formula	space group	case	theory	remark	result
ZrSiO4 (zirconium orthosilicate)	No. 141	zirconium monovacancy next to hydrogen in an interstitial position, in the q = -1 charge state	r2SCAN meta-GGA	such values missed their lab check, which had only other elements	initial-state Zr 3d core-level shift ΔE_B with respect to the perfect crystal for the atom at 3.3 Å from the defect centre -0.51 eV; initial-state Zr 3d core-level shift ΔE_B with respect to the perfect crystal for the atom at 3.8 Å from the defect centre -0.54 eV
monoclinic zirconium oxide	No. 14	hafnium substituting for zirconium next to silicon substituting for zirconium, in the q = 0 charge state	r2SCAN meta-GGA	such values missed their lab check, which had only other elements	initial-state Zr 3d core-level shift ΔE_B with respect to the perfect crystal for the atom at 4.0 Å from the defect centre 0.14 eV; initial-state Zr 3d core-level shift ΔE_B with respect to the perfect crystal for the atom at 4.4 Å from the defect centre 0.03 eV; initial-state Zr 3d core-level shift ΔE_B with respect to the perfect crystal for the atom at 4.6 Å from the defect centre 0.41 eV